Calculated properties

silicon, Zn$_\text{Si}$–As$_\text{Si}$ complex, charge 0, spin 1/2, about Cs symmetry, nucleus: Si with 1 Zn at 2.34 Å and 3 Si at 2.34 Å, 3.96 Å from the atom with the most spin by PBEsol on HSE06 geometries (remark: rough, as it's sensitive to the k-mesh; the isotropic part lacks core polarization) → Fermi-contact hyperfine coupling a for silicon-29 5.54 MHz, axial spin-dipolar term b of the ²⁹Si A-tensor (A∥ = a$_{iso}$ + 2b) -1.28 MHz